formula & system & theory & remark & result \\
\hline
amorphous In-Ga-Zn oxide (In:Ga:Zn = 5:1:6) & O atom (bonded to 1 In and 2 Zn; 3.95 Å from the defect) at interstitial H (charge +1; as a hydroxyl; nearest metals Zn at 2.6 Å, In at 2.7 Å, In at 2.7 Å, In at 2.9 Å and Zn at 2.9 Å) & r2SCAN & such values missed their lab check; a learned potential made the glass & ¹⁷O quadrupolar coupling constant C_Q -2.46 MHz; EFG asymmetry parameter η 0.61 \\
amorphous GaZnO_x (Ga/Zn = 1/1) & O atom (bonded to 2 Ga and 2 Zn; 2.66 Å from the defect) at an O vacancy holding one H (charge -1; as H on metal; the missing O was bonded to 2 Ga and 2 Zn; nearest metals Ga at 1.3 Å, Zn at 1.8 Å, Zn at 2.1 Å, Zn at 3.2 Å and Zn at 3.4 Å) & r2SCAN & such values missed their lab check; a learned potential made the glass; metals trap two of the electrons, and in HSE06 such forms are almost never as stable as charge +1 & ¹⁷O quadrupolar coupling constant C_Q 2.74 MHz; EFG asymmetry parameter η 0.68 \\
amorphous oxide with a metal composition of In:Ga:Zn = 3:1:2 & O atom (bonded to 4 Zn at 1.94 to 1.99 Å), non-defective cell, melt-quench realization 3 & r2SCAN & such values missed their lab check; a learned potential made the glass; the sign means little, as η is near 1 & ¹⁷O quadrupolar coupling constant C_Q 0.65 MHz; EFG asymmetry parameter η 0.96 \\
amorphous oxide with a metal composition of In:Ga:Zn = 1:4:1 & O atom (bonded to 1 In and 3 Ga; 2.82 Å from the defect) at an O vacancy holding two H (charge 0; as two H on metals; the missing O was bonded to 1 In and 2 Ga; nearest metals Ga at 2.1 Å, Ga at 2.4 Å, In at 2.5 Å, Ga at 2.9 Å and Ga at 3.3 Å) & r2SCAN & such values missed their lab check; a learned potential made the glass; the sign means little, as η is near 1 & ¹⁷O quadrupolar coupling constant C_Q 2.56 MHz; EFG asymmetry parameter η 0.91 \\
amorphous oxide with a metal composition of In:Ga:Zn = 2:3:1 & O atom (bonded to 2 In and 1 Zn; 4.00 Å from the defect) at interstitial H (charge +1; as a hydroxyl; nearest metals Ga at 2.4 Å, Zn at 2.8 Å, In at 2.8 Å, In at 3.4 Å and In at 3.5 Å) & HSE06 on r2SCAN geometries & such values missed their lab check; a learned potential made the glass & ¹⁷O quadrupolar coupling constant C_Q 4.40 MHz \\
amorphous InGaZnO4 & O atom (bonded to 3 In; 3.30 Å from the defect) at interstitial H (charge -1; as a hydroxyl; nearest metals Zn at 2.4 Å, Zn at 2.5 Å, Zn at 2.6 Å, In at 2.6 Å and Ga at 2.8 Å) & LAK on r2SCAN geometries & such values missed their lab check; a learned potential made the glass; it may ionize in a larger cell; metals trap two of the electrons, and in HSE06 such forms are almost never as stable as charge +1 & ¹⁷O quadrupolar coupling constant C_Q 3.93 MHz \\
amorphous In-Ga-Zn oxide (In:Ga:Zn = 4:2:3) & O atom (bonded to 1 In and 2 Ga; 3.23 Å from the defect) at an O vacancy holding two H (charge 0; as two H on metals; the missing O was bonded to 4 In; nearest metals In at 2.1 Å, In at 2.2 Å, In at 2.6 Å, In at 2.6 Å and In at 3.3 Å) & LAK on r2SCAN geometries & such values missed their lab check; a learned potential made the glass & ¹⁷O quadrupolar coupling constant C_Q 4.37 MHz \\
amorphous In-Ga-Zn oxide (In:Ga:Zn = 1:1:2) & O atom (bonded to 3 In and 1 Zn at 1.96 to 2.52 Å), defect-free, quenched sample 5 & r2SCAN & such values missed their lab check; a learned potential made the glass & ¹⁷O quadrupolar coupling constant C_Q -1.96 MHz; EFG asymmetry parameter η 0.72 \\